First-principles data

* BiSn3Al2Au4Sb2 (I-42m, tetragonal): r²SCAN formation energy from the elements 0.0 eV atom⁻¹
* Bi2Sc6PS3 (C2/m, monoclinic): GGA-PBEsol elastic Debye temperature θ_D 360.3 K
* Ni3Ru3Ge2Si (P-62m, hexagonal): MACE-MPA-0 (machine-learned potential) lowest zone-center optical phonon frequency (negative if imaginary) 104.9 1/cm
* Pt5Mo (P-62m, hexagonal): DFT-LDA density of electronic states g(E) within roughly 0.2 eV on either side of the Fermi level 1.171 states/eV per atom
* Si3Ge2Sn (P3m1, trigonal), -2.4% uniaxial strain along [0001]: WC density of electronic states g(E) within roughly 0.2 eV on either side of the Fermi level 0.074 states/eV per atom
* AuCd-type IrMo: HSE formation energy from the elements -0.4 eV atom⁻¹
* Hf3S (R-3c, rhombohedral), on the lattice of Ti3S: HSE density of electronic states g(E) within roughly 0.2 eV on either side of the Fermi level 0.310 states/eV per atom
* SrBaCsFrF6 (F-43m, cubic): GGA-PBEsol max. Γ phonon freq. (computed cell) 431.4 1/cm